Calculated properties

With r2SCAN+rVV10 on rev-vdW-DF2 geometries, we obtain for an ordered monolayer of the phosphonic acid C12H27O3P (R-PO(OH)2 → RPO3H* + H*, R = dodecyl, H* on a surface anion) on bare (100) surface of MgO (remark: this kind of calculation missed its lab check; at one density or more, protons moved, so the layer isn't quite the equation's product; at one density or more, the molecules pull a cation off the surface, and may etch it) a SAM packing density with the lowest energy per adsorbate (3.25 vs 3.79 vs 4.55) of 4.55 molecules/nm².

Calculations on an O atom (bonded to 2 In and 2 Zn; 3.60 Å from the defect) at interstitial H (charge -1; as a hydroxyl; nearest metals Ga at 2.5 Å, In at 2.6 Å, Zn at 2.6 Å, Zn at 3.0 Å and In at 3.1 Å) in amorphous oxide with a metal composition of In:Ga:Zn = 3:2:1 with HSE06 on r2SCAN geometries (remark: such values missed their lab check; a learned potential made the glass; it may ionize in a larger cell; metals trap two of the electrons, and in HSE06 such forms are almost never as stable as charge +1; includes a lasting rearrangement of the glass) yield a nuclear quadrupole coupling constant C_Q of ¹⁷O of -2.82 MHz.

Calculations on the reaction Ni(CH2CHCH2)Cp(g) → Ni(s) + CpH(g) + 1/3 CH3CHCH2(g) + C2H2(g) with RPBE//rev-vdW-DF2 (remark: this method missed its lab check, putting depositions too far uphill) yield a ΔE_elec of reaction of 1.42 eV, a Gibbs free energy of reaction at 200 °C and 1 bar partial pressure of each gas of 0.29 eV, a Gibbs free energy of reaction at 300 °C and 1 bar partial pressure of each gas of 0.07 eV and a Gibbs free energy of reaction at 400 °C and 1 bar partial pressure of each gas of -0.14 eV.

Calculations on a Ga atom (bonded to 5 O; to 6 O without the defect; 2.44 Å from the defect) at an O vacancy with one H 4.0 Å away (charge +1; as H on metal; the missing O was bonded to 3 Ga; the metals nearest to the vacant site are Ga at 1.7 Å, Ga at 2.1 Å, Ga at 2.4 Å, Ga at 3.0 Å and Ga at 3.4 Å) in non-crystalline Ga-Zn oxide of metal composition Ga:Zn = 5:1 with LAK on r2SCAN geometries (remark: such values missed their lab check; a learned potential made the glass; includes a lasting rearrangement of the glass) yield a gallium-71 quadrupolar coupling C_Q of 12.9 MHz.

Calculations on AlH(CH3)2Cl* on Al-terminated NiAl(100) with rev-vdW-DF2 (remark: this method missed its lab check; a bond is so stretched that an adsorbate may be little more than its pieces; some starts fell apart, so it may be short-lived) yield an E_f (vs. Al(s), CH4(g), HCl(g), H2(g)) of -2.26 eV.

With HSE06, we obtain for the (H_i + Mg_C) complex in diamond (carbon) (charge 0, spin 1/2, about Cs symmetry, nucleus: C with 4 C at 1.52 to 1.55 Å, 2.27 Å from the atom with the most spin, mean of 4 alike) a principal ¹³C hyperfine coupling constant of smallest magnitude of 17.6 MHz, a middle principal component of the carbon-13 HFC tensor (ordered by magnitude) of 17.7 MHz, a largest-magnitude principal value of the ¹³C hyperfine tensor of 29.5 MHz and a core contribution to A_iso(¹³C) of -3.68 MHz.

Calculations on a surface S atom (bonded to H and Zn, and to Al of the adsorbate; donating an H bond to S; level with the adsorbate-free surface's top heavy atom; one of 2 alike) beside the adsorbed product of the step S-H* + AlMe3 → S-AlMe2* + CH4 on zinc-blende ZnS(110) with as many H2S as top-layer Zn, one in three dissociated to SH and H (adsorption density 0.82 nm⁻²) with r2SCAN on r2SCAN+rVV10 geometries (remark: the surface is metastable, as it has a lower form; the product may have lower forms) yield a S Bader charge (ground state) of -0.67 e, a S Bader charge (core-hole state, incl. hole charge) of -0.46 e and an initial-state S 2p3/2 CLS range over like atoms (max − min) of 0.13 eV.

With r2SCAN-D4/SMD//B3LYP-D4 with no outer waters, we obtain for the aqueous conversion of [WO(C3H2O4)(OH)(H2O)2] (distorted octahedral, doublet, ligand bound by 2 carboxyl O) to [WO(C3H2O4)(OH)(H2O)] (trigonal bipyramidal, doublet, ligand bound by 2 carboxyl O) (balanced by liquid water; ligand, in any protonation state: malonate) (remark: not checked against measurements) a Gibbs energy change under standard-state conditions at 25 °C of 17.4 kJ mol⁻¹.

With r2SCAN ΔSCF on HSE06 geometries, we obtain for a Si atom (bonded to 3 Si at 2.36 to 2.50 Å; 2.1 Å from the defect's centre; 8.2 Å into the Si from the other interface) at a Si vacancy (charge 0; 9.3 Å into the Si from the interface) in a stack of Si3N4/Si(001) stack (remark: atoms' shifts narrowly missed their lab check; one small model of the interface; the frozen core made Si's shifts 12% too large in test molecules) a Si 2p CLS vs. the average BE inside defect-free Si of -0.03 eV.

With PBEsol, we obtain for the band of the bend of OH bonded to Hf and Si (mixed with the Si-O stretch of O bonded to Hf and Si; the higher in wavenumber of 2 such; one mode per cell) at the reacting site after the step O-H* + HfCl4 → O-HfCl3* + HCl on hydroxylated α-quartz SiO2(10-10) with 7.6 vicinal Si–OH per nm² (1.3 nm² surface cell) (remark: such values missed their lab check in r2SCAN+rVV10; the product may have lower forms) a harm. freq. of 1092 cm^-1.

Calculations on the reaction OH* → H* + O* on Ni-terminated δ-Ni2Si(100) (axes b < a < c) precovered with 13.4 Si per nm² (supercell area of 1.05 nm²) with harmonic transition-state theory on RPBE//rev-vdW-DF2 (remark: the surface itself rearranges; the barrier may be too high, as the path starts above the reactants' lowest state) yield a log10(kf/s⁻¹) at 200 °C of 1.0, a log10(kf/s⁻¹) at 300 °C of 3.0, a log10(kf/s⁻¹) at 400 °C of 4.4 and a log10 kb (s⁻¹ per site, unit coverages) at 300 °C of -1.2.

Calculations on chlorine-doped GeO2 in the rutile (P42/mnm) structure (Cl on 3.12% of O sites, 2.2×10²¹ Cl atoms per cm³) (regularly spaced neutral dopants, constrained to the pristine r2SCAN cell, no SO coupling) with HSE06 on r2SCAN geometries (remark: this method missed its lab check) yield a Burstein–Moss shift of the undoped host at the same electron concentration in the rigid-band approximation of 1.897 eV, an optical mass m_opt of the unperturbed host bands filled to the same electron concentration of 0.531 m0 and a rigid-band unscreened plasma energy of the pristine host at equal electron density of 2.41 eV.